Simulation summary

| formula | symmetry | system | theory | remark | result |
|---|---|---|---|---|---|
| interstitial O at the asymmetric 61.9° grain boundary (1 -5 5)/(-7 -1 1) (Σ17) in fluorite CoSi2 | - | site ranked 41 of 77 from the most stable by a learned potential, 0.99 solute atoms per nm² | r²SCAN | may depend on the cell's size | shortest O-Si distance 1.67 Å; Voronoi volume of the O solute 10.9 Å³ |
| (111) twin boundary in MnP-type NiSi with interstitial oxygen | - | segregant areal density 0.88 nm^-2 | r²SCAN | - | shortest O-Si distance 1.65 Å; shortest O-Ni distance 1.99 Å; Bader charge of the O solute -1.68 e; expansion normal to the boundary, relative to the clean one 0.11 Å |
| CoSi | #198 | oxygen interstitial defect (Oᵢ), ground-state configuration, O adjacent to 2 Si and 2 Co | r²SCAN | - | shortest O-Si distance 1.70 Å; shortest O-Co distance 1.83 Å; distance of O from the nearest ideal Si site 1.38 Å |
| interstitial O at the (112)[1-10] symmetric tilt grain boundary in C11b MoSi2 | - | 1.22 solute atoms per nm² | r²SCAN | - | shortest O-Si distance 1.67 Å; Bader charge of the O solute -1.73 e; expansion normal to the boundary, relative to the clean one 0.08 Å |
| TiSi₂ | #70 | interstitial oxygen (Oᵢ) diffusion, a shortest and c longest, highest-energy transition state for migration within the (010) plane, O with 2 Si and 1 Ti neighbors | r²SCAN | - | shortest O-Si distance 1.67 Å; shortest O-Ti distance 1.90 Å; distance of O from the nearest ideal Si site 1.01 Å; length of O's hop 1.59 Å |
| IrSi | #62 | O bound to the Si vacancy, O coordinated by 2 Si and 1 Ir | r²SCAN | - | shortest O-Si distance 1.82 Å; shortest O-Ir distance 2.14 Å; distance of O from the nearest ideal Si site (a vacated one) 1.00 Å |
| RuSi | #221 | interstitial oxygen (Oᵢ) diffusion, at the highest-energy saddle point for 3D diffusion, O coordinated by 1 Si and 2 Ru | r²SCAN | - | shortest O-Si distance 1.69 Å; shortest O-Ru distance 1.97 Å; distance of O from the nearest ideal Si site 1.49 Å; length of O's hop 1.13 Å |
| Pd₂Si | #189 | interstitial oxygen (Oᵢ) diffusion, at the highest-energy saddle point for 3D diffusion, O coordinated by 1 Si and 1 Pd | r²SCAN | - | shortest O-Si distance 1.63 Å; shortest O-Pd distance 2.08 Å; distance of O from the nearest ideal Si site 1.48 Å |